In2SnS (I-42d) was studied in PET-OMat-S (machine-learned potential) (remark: without LO-TO splitting), where its maximum zone-center phonon frequency (no LO-TO splitting) equals 207 cm-1. Within DFT-PBEsol, MgNb2S4 (Pnnm, orthorhombic) is found to have a calculated minimum vertical band gap of 0.908 eV.